Simulation summary

Mg5Pd4Fe in P4/mmm / rMGGAC / electron spin polarization in an energy window around E_F -18.30 % / highest spin magnetic moment among all atomic sites 3.120 μ_B
AgAu₂NiPd₂ in #156 / HSE06 hybrid DFT (remark: doubtful) / electron spin polarization in an energy window around E_F -0.70 %
Hf₂MoS₆ in #148, at 2 GPa / DFT-LDA / electron spin polarization in an energy window around E_F 21.76 % / highest spin magnetic moment among all atomic sites 0.608 μ_B
Fe₄PdPt in #216, spins parallel / DFT (PBEsol) (remark: doubtful) / electron spin polarization in an energy window around E_F 2.98 %
F₆KRuTl in #216 / r2SCAN meta-GGA / electron spin polarization in an energy window around E_F -100 % / highest spin magnetic moment among all atomic sites 1.544 μ_B
AgFeO₄ in #82, +1.6% biaxial strain in the (100) plane / r2SCAN meta-GGA (remark: doubtful) / electron spin polarization in an energy window around E_F 64.80 %
Mo3Fe in Pm-3n, on the lattice of V3Fe / HISS / electron spin polarization in an energy window around E_F 8.59 % / Voigt–Reuss–Hill shear modulus 184.7 GPa / VRH Young's modulus 499.6 GPa / C11 1078 GPa / C12 307.3 GPa / C44 107.4 GPa
NbO₄Ti in #119, on the lattice of HfNbO4 / EV93 / electron spin polarization in an energy window around E_F 82.45 % / highest spin magnetic moment among all atomic sites 0.588 μ_B